| formula | space group | case | functional | remark | result |
|---|---|---|---|---|---|
| H-transfer step from adsorbed RuH(PF3)4 to the Ru(0001) surface, RuH(PF3)4* → Ru(PF3)4* + H* | - | - | harmonic transition-state theory on optB88-vdW//rev-vdW-DF2 | the same calculation in rev-vdW-DF2 missed its lab check on barriers; the barrier may be too low, as DFT didn't follow the whole path | lg(k_rev/s⁻¹) at 300 °C, site-normalised, unit coverages 5.3 |
| amorphous In-Zn-O with In:Zn = 1:1 | - | H atom (of a hydroxyl; nearest O at 0.970 and 2.08 Å; its O has Zn at 2.06 Å (which has 4 O), In at 2.30 Å (6 O), In at 2.37 Å (6 O)) at interstitial H (charge -1; as a hydroxyl; nearest metals Zn at 2.7 Å, In at 2.7 Å, In at 2.8 Å, Zn at 2.8 Å and In at 3.0 Å) | LAK on r2SCAN geometries | such values missed their lab check, which had only other elements; a learned potential made the glass; it may ionize in a larger cell; metals trap two of the electrons, and in HSE06 such forms are almost never as stable as charge +1; includes a lasting rearrangement of the glass | ²H quadrupole coupling constant C_Q 0.283 MHz; ηQ 0.02 |
| Si(100)-(2×1) surface with one NH2 and one H per dimer and all NH2 groups aligned on one side of the row | - | inhibitor layer of aniline (bound by aniline → C6H6N* + H*, opening a bond of the surface), 1.18 nm² cell, 0.8 molecules per nm² | r2SCAN+rVV10 | this layer may not form | highest occupied level of the slab relative to vacuum -4.47 eV; lowest unoccupied level of the slab relative to vacuum -2.90 eV |
| H-free a-SiO_xC_y with 9 at.% C (cell composition Si42C10O64) | - | one Cl2 molecule | r2SCAN+rVV10 | not checked against measurements; the glass is a bond-switching model; for the intact gas, which may also react with the glass | dissolution energy at the most favourable site (referenced to the free gas, negative for binding, 5-cell median) -0.65 eV; energy of solution from the free gas into the most stable site, zero-point energy included (negative if bound, median of 5 simulation cells) -0.63 eV |
| the gas-phase oxidative addition CoCp(CO) + SiH2Cl2 → CoH(SiHCl2)Cp(CO) | - | - | collision-limit rate theory on ωB97M-V//ωB97X-D3(BJ) | this method missed its lab check on rates; no saddle was found, and the real rate may be far lower; needs a change of spin, so may be far slower; may be far slower at low pressure | log10 of an upper bound on the reaction probability per collision (400 °C, singlet path, high-pressure limit) -0.2 |
| an extra Na atom in amorphous SiOₓ with x = 1.5 | - | charge +1, mean over cells | DFT (r2SCAN) | the glass is a bond-switching model | total spin moment at the transition state (TS) of the hop 0 μB; shortest interatomic distance to Na at the migration transition state 2.23 Å; saddle-point strain energy of the amorphous network during migration 0.45 eV |
| amorphous oxide with a metal composition of In:Ga:Zn = 2:1:2 | - | Ga atom (bonded to 4 O; 2.56 Å from the defect) at an O vacancy holding two H (charge +2; as one H on metal and a hydroxyl; the missing O was bonded to 3 In and 1 Ga; nearest metals Ga at 1.8 Å, In at 2.3 Å, In at 2.5 Å, In at 2.5 Å and Ga at 3.6 Å) | HSE06 on r2SCAN geometries | such values missed their lab check; a learned potential made the glass | C_Q(⁷¹Ga) -29.0 MHz |
| free-standing wurtzite (P6_3mc) ZnO(10-10) slab with 3 cation layers | - | bare | r2SCAN+rVV10 | not checked against measurements; the k-mesh can miss a band edge | IP (average of both sides) 5.92 eV; average electron affinity (EA) of the top and bottom surfaces 4.57 eV; calculated band gap Eg (counting any surface states) 1.35 eV |
| the gas-phase dissociative ionization e⁻ + Co(NH2)2 → Co(NH2)⁺ + NH2 + 2 e⁻ | - | - | ωB97M-V//ωB97X-D3(BJ) | not checked against measurements | thermochemical threshold at 0 K 10.78 eV |
| o-HfO2 | Pca2_1 | carbon dopant on an oxygen site (C_O), charge -1, spin 1/2, on the O site with 4 Hf at a mean 2.18 Å, about C1 symmetry, nucleus: C with 4 Hf at 2.13 to 2.21 Å, part of the defect and with the most spin | r2SCAN on HSE06 geometries | the electron may be partly the host's own; in a test radical the isotropic part was over 25% off the all-electron value | ¹³C isotropic hyperfine parameter a_iso 79.1 MHz; axial component b of the carbon-13 hyperfine tensor (A∥ = a + 2b) 60.4 MHz |
| theta-Al2O3 | C2/m | vacancy of O, charge +1, spin 1/2, on the O site with 3 Al at a mean 1.83 Å, about Cs symmetry, nucleus: Al with 3 O at 1.74 to 1.77 Å, with the most spin | DD-PBE0 on HSE06 geometries | this charge is never the stable one; the isotropic part lacks core polarization | ²⁷Al Fermi contact coupling A_iso 448 MHz; ²⁷Al anisotropic hyperfine constant b (A∥ = a + 2b) 28.2 MHz |
| gas-phase dissociation Ti(NMe2)(OH) → Ti(OH) + NMe2 | - | - | CCSD(T)//ωB97X-D3(BJ) | not checked against measurements; a ground state's spin is unsure | bond dissociation energy D_0 3.90 eV |
| the reaction Si3H8* → SiH3SiHSiH3* + H* on Si-terminated PtSi(011) (axes b < a < c) | - | - | harmonic transition-state theory on RPBE//rev-vdW-DF2 | the reactant is unbound in this method, so this means little | log₁₀ of the forward rate constant kf (s⁻¹) at 200 °C 10.9; log₁₀ of the forward rate constant kf (s⁻¹) at 300 °C 11.1; log₁₀ of the forward rate constant kf (s⁻¹) at 400 °C 11.3 |
| coincidence interface of CoAl(110) with Si-terminated 3C-SiC(111) | - | matched at 8:11 surface cells, rotated by 12.4°, SiC strained by 3.1% and -3.3% | DFT (r2SCAN) | an idealized interface; the interface was relaxed in a higher electronic state | shortest Al-C distance across the interface 2.99 Å; shortest Al-Si distance across the interface 2.51 Å; shortest Co-C distance across the interface 2.82 Å; shortest Co-Si distance across the interface 2.31 Å |
| α-cristobalite SiO2(101) with 4.9 F per nm², after adsorbing 1.2 HF per nm² | - | reaction HF(g) → HF(surface, split or whole), 1.63 nm² cell | RPBE//r2SCAN+rVV10 | not checked against measurements; a rebuilt layer, which a real surface needn't reach | average reaction energy from zero to this coverage -0.16 eV; coverage-averaged reaction energy, 0.6 nm⁻² → this coverage -0.07 eV |
| amorphous In-Zn-O with In:Zn = 1:3 | - | O atom (bonded to 1 In and 3 Zn; 3.16 Å from the defect) at an O vacancy (charge 0; the missing O was bonded to 1 In and 3 Zn; nearest metals Zn at 1.8 Å, Zn at 1.8 Å, Zn at 1.8 Å, In at 2.2 Å and Zn at 3.1 Å) | DFT (r2SCAN) | such values missed their lab check; a learned potential made the glass; includes a lasting rearrangement of the glass; the sign means little, as η is near 1 | ¹⁷O quadrupole coupling constant (C_Q) 1.25 MHz; ηQ 0.98 |
| gaseous [Cu(NH2)]2 | - | - | PBE0-D3(BJ) | - | Cu-N internuclear separation (center-ligand) 1.973 Å; partial charge on the central Cu from IAO population analysis 0.56 e; Q_Bader of the central Cu 0.50 e; interatomic distance between the two central atoms 2.287 Å |
| a-InGaZnO4 | - | O atom (neighbours Ga at 1.88 Å (which has 4 O), Ga at 1.95 Å (5 O), Zn at 2.03 Å (4 O), In at 2.14 Å (5 O)), defect-free, quenched sample 8, 1 eV broadening, energy scale calibrated to ZnO's measured peak | r2SCAN with half a core hole | not checked against measurements; a learned potential made the glass | height of the only peak in the O K-edge absorption cross-section 1.38 Mb |
| Ruddlesden-Popper Ba4Sn3O10 | - | stress-free, space group I4/mmm, the ideal Ruddlesden-Popper cell's axes a ≤ b, single domain at 0 K and fixed strain | r2SCAN+rVV10 with PBEsol's Born charges and ε∞ | not checked against measurements | effective dielectric constant along the b axis over a ±1 MV/cm field range 18.4; field-induced polarization along b at 1 MV/cm 1.54 μC/cm²; energy-storage density W at E = 1 MV/cm (E ∥ b) 0.77 J/cm³ |
| gaseous Ti(OiPr)3⁻ | - | singlet, anion of: triisopropoxotitanium | r2SCAN-D4//ωB97X-D3(BJ) | - | singlet–triplet electronic energy gap (ET − ES) 0.23 eV |
| reaction SiClCH3* → SiCH3* + Cl* on Si-terminated ZrSi2(021) (axes c < a < b) | - | - | RPBE//rev-vdW-DF2 | not checked against measurements | reaction energy with each species adsorbed separately -0.66 eV |
| amorphous In2O3 | - | In atom (neighbours O at 2.07, 2.10, 2.13 and 2.22 Å; H at 1.94 Å; nearest metal In at 3.30 Å; 1.94 Å from the defect) at an O vacancy holding two H (charge +2; as one H on metal and a hydroxyl; the missing O was bonded to 4 In; nearest metals In at 2.0 Å, In at 2.1 Å, In at 2.7 Å, In at 2.8 Å and In at 3.8 Å) | LAK on r2SCAN geometries | such values missed their lab check, which had only other elements; a learned potential made the glass | ¹¹⁵In NMR quadrupolar coupling parameter C_Q 242 MHz; ηQ 0.73 |
| the reaction MoBr4* → MoBr3* + Br* on Mo(110) precovered with 8.0 N per nm² | - | 1.12 nm² cell | r2SCAN+rVV10//rev-vdW-DF2 | the same calculation in rev-vdW-DF2 missed its lab check on clean surfaces' barriers; the layer rearranges into a higher form than its reference, and a lower one may exist; an adsorbed state may be short-lived; it may split as it lands; the saddle has no imaginary mode on a rigid slab | ETS − EIS, with the adsorbed reactant as initial state 0.53 eV |
| reaction AlH2(EtCp)* → AlH2* + (EtCp)* on Al/Co-terminated CoAl(110) | - | - | r2SCAN+rVV10//rev-vdW-DF2 | the same calculation in rev-vdW-DF2 missed its lab check; the saddle has no imaginary mode on a rigid slab; the energy of spin polarization is rev-vdW-DF2's; the slab's lower magnetic state isn't used | ETS − EIS, with the adsorbed reactant as initial state 0.72 eV; apparent activation energy relative to the gas-phase reactant -3.89 eV |
| Li-site Ta at the (11-20) 180° domain boundary in R3c LiNbO3 | - | the Y wall, charge +4, defect at (0.25, 0.25, 0.25) of the non-polar parent's rhombohedral cell, one defect per 82 Å² of wall | PBEsol on r2SCAN+rVV10 geometries | not checked against measurements | pristine-wall migration barrier for the same area of wall 0.172 eV |
| Li2LaTa2O7 | I4/mmm | r2SCAN structure | DFT (PBEsol) | - | resistivity–mean free path product for transport along a, constant-λ approximation 26.3 ×10⁻¹⁶ Ω m²; product of bulk resistivity and electron mean free path for current along c, with constant mean free path 7050 ×10⁻¹⁶ Ω m²; ratio λ/⟨σ⟩ of mean free path to direction-averaged conductivity (constant λ) 39.4 ×10⁻¹⁶ Ω m² |
| Si30B8O72 model of borosilicate glass with four B for every 15 Si | - | reaction B-O + HF → B-F + H-O of one molecule with one B-O bond, at one 1.37 Å bond picked for a low transition state, with the attacked B bonded to 3 O, and the leaving O to 1 B and 1 Si at an angle of 125° to the bond, before the molecule comes | r2SCAN+rVV10 | the glass is a bond-switching model | q_Bader(attacked B) 2.42 e; Bader charge of the leaving oxygen -1.63 e |
| Co_6 on monolayer h-BN | - | lowest form found, unreacted with the surface | rev-vdW-DF2 | the same calculation in r2SCAN+rVV10 missed its lab check | energy gain per atom on clustering of isolated adatoms (positive if clustering is favorable) 2.38 eV; adatom detachment energy (one atom, final state an isolated adatom) 3.66 eV; E/atom above the bulk metal 2.23 eV; cluster binding energy per atom with respect to atoms in vacuum (> 0 if bound) 2.94 eV; fragmentation energy into adsorbed clusters of 4 and 2 atoms 4.07 eV; fragmentation energy into adsorbed clusters of 3 and 3 atoms 4.88 eV |
| a Si dangling bond (backed by two O and one Si) near the interface of SiO2 on Si0.75Ge0.25(110) strained to Si | - | 1.4 Å into the amorphous SiO2 from interface 1 | TASK | one site in one model; shallow levels aren't counted | thermodynamically stable charge state for all Fermi levels in the Si0.75Ge0.25 gap 0.00 e |
| a-TiO2 (4.1 OH/nm²) | - | reaction O-H* + MoO2Cl2 → O-MoO2Cl* + HCl at a full inhibitor layer of butylphosphonic acid (bound by BuPO3H2 + OH* → PC4H10O3* + H2O; 3.4 per nm²), less one molecule per cell,, 1.46 nm² cell, gas at 10 Pa | transition-state theory on rev-vdW-DF2//r2SCAN+rVV10 | not checked against measurements; a lower path may exist; an unconfirmed saddle; one patch of a glass that a learned potential made; the reference layer relaxed to a lower form; the separated products may be too high; with estimated vibrations | lg(r_net / s⁻¹) per site, competing pathways excluded, T = 250 °C -7.6; lg(r_net / s⁻¹) per site, competing pathways excluded, T = 400 °C -5.4; lg(r_net / s⁻¹) per site, competing pathways excluded, T = 550 °C -4.2 |
| clean Al(111) | - | reaction Ru(dmbd)(CO)3 → Ru(dmbd)(CO)2* + CO* (dissociative adsorption; dmbd = 2,3-dimethylbutadiene), 1.10 nm² cell | RPBE//r2SCAN+rVV10 | not checked against measurements | adsorption energy of the reactant before it reacts (negative values mean binding) 0.82 eV; reaction energy relative to the separated reactants 1.10 eV; energy of reaction from isolated reactants to product, at the best site identified 0.99 eV |
| SiH4 adsorbed on Si-terminated IrSi(011) (axes b < a < c) | - | - | optB88-vdW//rev-vdW-DF2 | the same calculation in rev-vdW-DF2 missed its lab check on binding energies; some starts fell apart, so it may be short-lived | ΔG of adsorption at 200 °C and a pressure of 10 Pa, harmonic adsorbate model 0.66 eV; ΔG of adsorption at 300 °C and a pressure of 10 Pa, harmonic adsorbate model 0.85 eV; ΔG of adsorption at 400 °C and a pressure of 10 Pa, harmonic adsorbate model 1.02 eV |